Simulation summary

With DFT (r2SCAN), we obtain for a Ga atom (bonded to 4 O; 3.88 Å from the defect) at interstitial H (charge +1; as a hydroxyl; nearest metals Ga at 2.3 Å, Ga at 2.6 Å, Ga at 2.7 Å, Ga at 3.1 Å and Ga at 3.3 Å) in a-Ga-Zn-O (cation ratio Ga:Zn = 2:1) (remark: not checked against measurements; a learned potential made the glass; includes a lasting rearrangement of the glass; without the cell's charged background, about 0.2 eV higher per unit of positive charge; with the core hole its sign may differ) an initial-state ΔBE(Ga 1s) vs. the Ga mean in the defect-free film of 0.34 eV and a ΔE_B(Ga 1s, initial state) with respect to the same site in the defect-free cell of 0.27 eV.
With DFT (r2SCAN), we obtain for a Ga atom (bonded to 4 O; 3.89 Å from the defect) at an O vacancy holding two H (charge +2; as one H on metal and a hydroxyl; the missing O was bonded to 3 Ga; nearest metals Ga at 1.9 Å, Ga at 2.2 Å, Ga at 2.3 Å, In at 3.5 Å and Ga at 3.7 Å) in a-In-Ga-O (cation ratio In:Ga = 1:5) (remark: not checked against measurements; a learned potential made the glass; without the cell's charged background, about 0.2 eV higher per unit of positive charge; with the core hole its sign may differ) an initial-state ΔBE(Ga 1s) vs. the Ga mean in the defect-free film of 0.33 eV and a ΔE_B(Ga 1s, initial state) with respect to the same site in the defect-free cell of 0.04 eV.
With DFT (r2SCAN), we obtain for a Ga atom (bonded to 4 O; 3.18 Å from the defect) at interstitial H (charge -1; as a hydroxyl; nearest metals Ga at 2.4 Å, Ga at 2.5 Å, Ga at 2.7 Å, Ga at 2.9 Å and Ga at 3.2 Å) in amorphous Ga₂O₃ (remark: not checked against measurements; a learned potential made the glass; metals trap two of the electrons; includes a lasting rearrangement of the glass; without the cell's charged background, about 0.2 eV higher per unit of positive charge; with the core hole its sign may differ) an initial-state ΔBE(Ga 1s) vs. the Ga mean in the defect-free film of -0.04 eV and a ΔE_B(Ga 1s, initial state) with respect to the same site in the defect-free cell of -0.52 eV.
Calculations on a Ga atom (bonded to 5 O; 3.84 Å from the defect) at an O vacancy holding one H (charge +1; as H on metal; the missing O was bonded to 3 Ga; nearest metals Ga at 1.9 Å, Ga at 2.0 Å, Ga at 2.1 Å, Ga at 3.0 Å and Ga at 3.5 Å) in a-Ga-Zn-O (cation ratio Ga:Zn = 5:1) with DFT (r2SCAN) (remark: not checked against measurements; a learned potential made the glass; without the cell's charged background, about 0.2 eV higher per unit of positive charge; with the core hole its sign may differ) yield an initial-state ΔBE(Ga 1s) vs. the Ga mean in the defect-free film of 0.37 eV and a ΔE_B(Ga 1s, initial state) with respect to the same site in the defect-free cell of 0.04 eV.
With DFT (r2SCAN), we obtain for a Ga atom (bonded to 5 O; 3.50 Å from the defect) at interstitial H (charge -1; as a hydroxyl; nearest metals Zn at 2.3 Å, Zn at 2.4 Å, Zn at 2.6 Å, Ga at 2.8 Å and Ga at 3.5 Å) in amorphous mixed oxide of indium, gallium and zinc in the atomic proportions 1:2:1 (remark: not checked against measurements; a learned potential made the glass; metals trap two of the electrons, and in HSE06 such forms are almost never as stable as charge +1; includes a lasting rearrangement of the glass; without the cell's charged background, about 0.2 eV higher per unit of positive charge; with the core hole its sign may differ) an initial-state ΔBE(Ga 1s) vs. the Ga mean in the defect-free film of -0.08 eV and a ΔE_B(Ga 1s, initial state) with respect to the same site in the defect-free cell of -0.06 eV.
Calculations on a Ga atom (neighbours O at 1.77, 1.83, 1.85 and 2.10 Å; nearest metal Ga at 2.79 Å; 2.94 Å from the defect) at an O vacancy (charge +2; the missing O was bonded to 3 Ga; nearest metals Ga at 2.3 Å, Ga at 2.3 Å, Ga at 2.9 Å, Zn at 3.0 Å and Ga at 3.0 Å) in amorphous In-Ga-Zn oxide (In:Ga:Zn = 1:4:1) with DFT (r2SCAN) (remark: not checked against measurements; a learned potential made the glass; includes a lasting rearrangement of the glass; without the cell's charged background, about 0.2 eV higher per unit of positive charge; with the core hole its sign may differ) yield an initial-state ΔBE(Ga 1s) vs. the Ga mean in the defect-free film of 0.49 eV and a ΔE_B(Ga 1s, initial state) with respect to the same site in the defect-free cell of 0.72 eV.
Calculations on a Ga atom (bonded to 4 O; 3.34 Å from the defect) at an O vacancy (charge 0; the missing O was bonded to 2 In and 1 Ga; nearest metals Ga at 1.4 Å, In at 2.1 Å, In at 2.5 Å, Ga at 2.9 Å and Ga at 3.3 Å) in a-In-Ga-O (cation ratio In:Ga = 1:2) with DFT (r2SCAN) (remark: not checked against measurements; a learned potential made the glass; with the core hole its sign may differ) yield an initial-state ΔBE(Ga 1s) vs. the Ga mean in the defect-free film of -0.31 eV and a ΔE_B(Ga 1s, initial state) with respect to the same site in the defect-free cell of -0.02 eV.
With DFT (r2SCAN), we obtain for a Ga atom (bonded to 4 O; 3.15 Å from the defect) at an O vacancy (charge +2; the missing O was bonded to 2 Ga and 1 Zn; nearest metals Ga at 2.7 Å, Ga at 3.2 Å, Ga at 3.3 Å, Zn at 3.4 Å and Ga at 3.5 Å) in a-Ga-Zn-O (cation ratio Ga:Zn = 1:1) (remark: not checked against measurements; a learned potential made the glass; includes a lasting rearrangement of the glass; without the cell's charged background, about 0.2 eV higher per unit of positive charge; with the core hole its sign may differ) an initial-state ΔBE(Ga 1s) vs. the Ga mean in the defect-free film of 0.38 eV and a ΔE_B(Ga 1s, initial state) with respect to the same site in the defect-free cell of 0.01 eV.
With DFT (r2SCAN), we obtain for a Ga atom (bonded to 5 O; 3.53 Å from the defect) at an O vacancy holding one H (charge -1; as H on metal; the missing O was bonded to 1 In, 2 Ga and 1 Zn; nearest metals In at 1.6 Å, Ga at 2.0 Å, Ga at 2.1 Å, Zn at 2.7 Å and Ga at 3.5 Å) in amorphous mixed oxide of indium, gallium and zinc in the atomic proportions 2:3:1 (remark: not checked against measurements; a learned potential made the glass; it may ionize in a larger cell; metals trap two of the electrons, and in HSE06 such forms are almost never as stable as charge +1; without the cell's charged background, about 0.2 eV higher per unit of positive charge; with the core hole its sign may differ) an initial-state ΔBE(Ga 1s) vs. the Ga mean in the defect-free film of -0.06 eV and a ΔE_B(Ga 1s, initial state) with respect to the same site in the defect-free cell of -0.27 eV.
Calculations on a Ga atom (bonded to 4 O; 2.53 Å from the defect) at an O vacancy (charge +2; the missing O was bonded to 1 In, 1 Ga and 1 Zn; nearest metals Zn at 1.8 Å, In at 2.3 Å, Ga at 2.5 Å, Ga at 3.5 Å and In at 4.0 Å) in low-density a-InGaZnO₄ (ρ = 5.24 g/cm³) with DFT (r2SCAN) (remark: not checked against measurements; a learned potential made the glass; includes a lasting rearrangement of the glass; without the cell's charged background, about 0.2 eV higher per unit of positive charge; with the core hole its sign may differ) yield an initial-state ΔBE(Ga 1s) vs. the Ga mean in the defect-free film of 0.45 eV and a ΔE_B(Ga 1s, initial state) with respect to the same site in the defect-free cell of 0.24 eV.
With DFT (r2SCAN), we obtain for a Ga atom (bonded to 4 O; to 5 O without the defect; 3.74 Å from the defect) at an O vacancy (charge +2; the missing O was bonded to 3 In and 1 Ga; nearest metals In at 2.3 Å, In at 2.4 Å, Ga at 2.4 Å, In at 2.5 Å and Ga at 3.7 Å) in amorphous In-Ga-Zn oxide (In:Ga:Zn = 3:2:1) (remark: not checked against measurements; a learned potential made the glass; without the cell's charged background, about 0.2 eV higher per unit of positive charge; with the core hole its sign may differ) an initial-state ΔBE(Ga 1s) vs. the Ga mean in the defect-free film of 0.38 eV and a ΔE_B(Ga 1s, initial state) with respect to the same site in the defect-free cell of 0.34 eV.
With DFT (r2SCAN), we obtain for a Ga atom (bonded to 4 O; 3.37 Å from the defect) at interstitial H (charge -1; as H on metal; nearest metals Ga at 1.6 Å, In at 2.5 Å, In at 2.8 Å, In at 3.0 Å and Ga at 3.2 Å) in a-In-Ga-O (cation ratio In:Ga = 2:1) (remark: not checked against measurements; a learned potential made the glass; usually not the lowest form at this charge; without the cell's charged background, about 0.2 eV higher per unit of positive charge; with the core hole its sign may differ) an initial-state ΔBE(Ga 1s) vs. the Ga mean in the defect-free film of 0.07 eV and a ΔE_B(Ga 1s, initial state) with respect to the same site in the defect-free cell of 0.03 eV.
With DFT (r2SCAN), we obtain for a Ga atom (bonded to 4 O; 3.77 Å from the defect) at an O vacancy (charge +2; the missing O was bonded to 2 Ga and 1 Zn; nearest metals Ga at 2.0 Å, Zn at 2.2 Å, Ga at 2.2 Å, Ga at 2.9 Å and Ga at 2.9 Å) in amorphous mixed oxide of indium, gallium and zinc in the atomic proportions 1:3:2 (remark: not checked against measurements; a learned potential made the glass; without the cell's charged background, about 0.2 eV higher per unit of positive charge; with the core hole its sign may differ) an initial-state ΔBE(Ga 1s) vs. the Ga mean in the defect-free film of 0.30 eV and a ΔE_B(Ga 1s, initial state) with respect to the same site in the defect-free cell of 0.20 eV.
With DFT (r2SCAN), we obtain for a Ga atom (bonded to 4 O; 3.44 Å from the defect) at an O vacancy (charge 0; the missing O was bonded to 1 Ga and 3 Zn; nearest metals Ga at 1.6 Å, Zn at 1.6 Å, Zn at 2.1 Å, Zn at 2.4 Å and Ga at 3.4 Å) in amorphous mixed oxide of indium, gallium and zinc in the atomic proportions 1:3:6 (remark: not checked against measurements; a learned potential made the glass; with the core hole its sign may differ) an initial-state ΔBE(Ga 1s) vs. the Ga mean in the defect-free film of -0.08 eV and a ΔE_B(Ga 1s, initial state) with respect to the same site in the defect-free cell of 0.00 eV.
With DFT (r2SCAN), we obtain for a Ga atom (bonded to 4 O; 3.00 Å from the defect) at an O vacancy holding one H (charge -1; as H on metal; the missing O was bonded to 4 In; nearest metals In at 1.7 Å, In at 1.8 Å, In at 2.2 Å, In at 2.4 Å and Zn at 3.2 Å) in amorphous mixed oxide of indium, gallium and zinc in the atomic proportions 5:1:3 (remark: not checked against measurements; a learned potential made the glass; it may ionize in a larger cell; metals trap two of the electrons, and in HSE06 such forms are almost never as stable as charge +1; without the cell's charged background, about 0.2 eV higher per unit of positive charge; with the core hole its sign may differ) an initial-state ΔBE(Ga 1s) vs. the Ga mean in the defect-free film of -0.45 eV and a ΔE_B(Ga 1s, initial state) with respect to the same site in the defect-free cell of 0.08 eV.
Calculations on a Ga atom (bonded to 6 O; 3.99 Å from the defect) at an O vacancy holding one H (charge +1; as H on metal; the missing O was bonded to 2 Ga and 1 Zn; nearest metals Zn at 1.9 Å, Ga at 2.0 Å, Ga at 2.4 Å, Zn at 3.2 Å and Ga at 3.3 Å) in a-Ga-Zn-O (cation ratio Ga:Zn = 1:2) with DFT (r2SCAN) (remark: not checked against measurements; a learned potential made the glass; without the cell's charged background, about 0.2 eV higher per unit of positive charge; with the core hole its sign may differ) yield an initial-state ΔBE(Ga 1s) vs. the Ga mean in the defect-free film of 0.00 eV and a ΔE_B(Ga 1s, initial state) with respect to the same site in the defect-free cell of 0.05 eV.
Calculations on a Ga atom (bonded to 5 O; 2.84 Å from the defect) at an O vacancy holding one H (charge -1; as H on metal; the missing O was bonded to 1 In and 2 Zn; nearest metals Zn at 1.2 Å, In at 1.8 Å, Zn at 2.0 Å, Zn at 3.2 Å and Zn at 3.3 Å) in amorphous mixed oxide of indium, gallium and zinc in the atomic proportions 2:1:3 with DFT (r2SCAN) (remark: not checked against measurements; a learned potential made the glass; it may ionize in a larger cell; metals trap two of the electrons, and in HSE06 such forms are almost never as stable as charge +1; without the cell's charged background, about 0.2 eV higher per unit of positive charge; with the core hole its sign may differ) yield an initial-state ΔBE(Ga 1s) vs. the Ga mean in the defect-free film of 0.20 eV and a ΔE_B(Ga 1s, initial state) with respect to the same site in the defect-free cell of 0.02 eV.
Calculations on a Ga atom (bonded to 4 O; 3.02 Å from the defect) at interstitial H (charge -1; as H on metal; nearest metals Zn at 1.6 Å, Ga at 1.8 Å, Zn at 2.9 Å, Ga at 3.0 Å and Ga at 3.3 Å) in amorphous mixed oxide of indium, gallium and zinc in the atomic proportions 1:1:2 with DFT (r2SCAN) (remark: not checked against measurements; a learned potential made the glass; usually not the lowest form at this charge; includes a lasting rearrangement of the glass; without the cell's charged background, about 0.2 eV higher per unit of positive charge; with the core hole its sign may differ) yield an initial-state ΔBE(Ga 1s) vs. the Ga mean in the defect-free film of -0.23 eV and a ΔE_B(Ga 1s, initial state) with respect to the same site in the defect-free cell of -0.12 eV.
Calculations on a Ga atom (bonded to 5 O; 3.49 Å from the defect) at an O vacancy with one H 3.6 Å away (charge -1; as H on metal; the missing O was bonded to 2 In and 1 Zn; the metals nearest to the vacant site are In at 1.6 Å, In at 2.1 Å, In at 2.2 Å, Zn at 2.6 Å and Zn at 3.1 Å) in amorphous mixed oxide of indium, gallium and zinc in the atomic proportions 3:1:1 with DFT (r2SCAN) (remark: not checked against measurements; a learned potential made the glass; it may ionize in a larger cell; metals trap two of the electrons, and in HSE06 such forms are almost never as stable as charge +1; without the cell's charged background, about 0.2 eV higher per unit of positive charge; with the core hole its sign may differ) yield an initial-state ΔBE(Ga 1s) vs. the Ga mean in the defect-free film of 0.06 eV and a ΔE_B(Ga 1s, initial state) with respect to the same site in the defect-free cell of 0.04 eV.